Formula	System	Method	Remark	Result
single Cr atom on freestanding pristine monolayer InSe	TS for passing through the sheet	r2SCAN+rVV10	the top is a crossing of two electronic states	structural deformation energy of the sheet 1.42 eV
single Ca atom on unsupported graphene with a six-carbon hole (one ring) functionalized with H, one per rim atom on all 6 rim atoms	TS for passing through the sheet	r2SCAN+rVV10	-	structural deformation energy of the sheet 2.36 eV
Ni adatom on monolayer 1H-MoS$_2$ (free-standing, one S vacancy in the upper face) under 6% biaxial tension	TS for passing through the sheet	r2SCAN+rVV10	-	structural deformation energy of the sheet 1.37 eV
one Ru atom on a perfect, vacancy-free 1T-PtS$_2$ ML sheet (freestanding)	TS for passing through the sheet	r2SCAN+rVV10	-	structural deformation energy of the sheet 6.86 eV
single Zr atom on freestanding pristine monolayer 1H-MoTe$_2$	TS for passing through the sheet	r2SCAN+rVV10	the top is a crossing of two electronic states	structural deformation energy of the sheet 3.08 eV
one sodium atom on an unsupported 1H-phase MoSe$_2$ monolayer with one selenium vacancy on the upper side	TS for passing through the sheet	r2SCAN+rVV10	-	structural deformation energy of the sheet 4.86 eV
one Ru atom on a perfect, vacancy-free 1T-HfS$_2$ ML sheet (freestanding)	TS for passing through the sheet	r2SCAN+rVV10	-	structural deformation energy of the sheet 3.48 eV
single Re atom on freestanding pristine monolayer 1H-MoTe$_2$	TS for passing through the sheet	r2SCAN+rVV10	-	structural deformation energy of the sheet 1.52 eV
one magnesium atom on an unsupported 1H-MoSe$_2$ monolayer with two neighbouring columns of selenium removed	TS for passing through the sheet	r2SCAN+rVV10	-	structural deformation energy of the sheet 0.91 eV
one Cu atom on free-standing monolayer 1H-WSe2 with a vacancy of one W and three of its Se neighbours (cut from the upper face)	at the transition state for passing through	r2SCAN+rVV10	-	structural deformation energy of the sheet 0.73 eV
1T-ZrS$_2$ monolayer, free-standing, with one top-side S point vacancy and one Sc atom	TS for passing through the sheet	r2SCAN+rVV10	-	structural deformation energy of the sheet 3.92 eV
isolated Au atom on substrate-free 1H-WSe$_2$ single layer with a same-side Se vacancy pair on nearest-neighbour sites of the upper face	TS for passing through the sheet	r2SCAN+rVV10	-	structural deformation energy of the sheet 4.76 eV
one Fe atom on a perfect, vacancy-free 1T-HfS$_2$ ML sheet (freestanding)	TS for passing through the sheet	r2SCAN+rVV10	-	structural deformation energy of the sheet 2.87 eV
Ti single atom + V_Se(top) in free-standing GaSe monolayer	TS for passing through the sheet	r2SCAN+rVV10	-	structural deformation energy of the sheet 3.66 eV
W adatom on a free-standing 1H-TaS$_2$ monolayer with a V_S2 column vacancy (top and bottom S of the same column missing)	TS for passing through the sheet	rev-vdW-DF2	-	structural deformation energy of the sheet 2.88 eV
single Ru atom on free-standing monolayer 1H-MoSe$_2$ with a V_MoSe6 vacancy complex (one Mo and its six Se neighbours missing)	TS for passing through the sheet	r2SCAN+rVV10	-	structural deformation energy of the sheet 0.40 eV
one In atom on unsupported 1T-PtSe$_2$ monolayer with one missing Pt atom	TS for passing through the sheet	r2SCAN+rVV10	-	structural deformation energy of the sheet 2.40 eV
Nb single atom + 21.8° 5/7 tilt GB (B-B bonds) in free-standing h-BN monolayer	TS for passing through the sheet	r2SCAN+rVV10	-	structural deformation energy of the sheet 7.50 eV
one Y atom on free-standing pristine monolayer 1T-PtS2	at the transition state for passing through	r2SCAN+rVV10	-	structural deformation energy of the sheet 5.96 eV
one Ti atom on free-standing monolayer 1H-TaS2 with one S vacancy in the upper face	at the transition state for passing through	rev-vdW-DF2	-	structural deformation energy of the sheet 4.48 eV
one Al atom on free-standing pristine monolayer 1H-WSe2, at 6% biaxial tension	at the transition state for passing through	r2SCAN+rVV10	-	structural deformation energy of the sheet 1.75 eV
single Rh atom on unsupported pristine trigonal-prismatic (1H) monolayer MoS$_2$ at 2% equibiaxial tensile strain	TS for passing through the sheet	r2SCAN+rVV10	-	structural deformation energy of the sheet 6.20 eV
one Cu atom on free-standing pristine monolayer 1T-PtS2	at the transition state for passing through	r2SCAN+rVV10	-	structural deformation energy of the sheet 4.64 eV
one F atom on free-standing monolayer h-BN with a four-atom hole (one N and its three neighbours) whose 6 rim atoms are replaced by O	at the transition state for passing through	r2SCAN+rVV10	-	energy penalty for distortion of the host sheet 0.01 eV; total spin magnetic moment 1 μB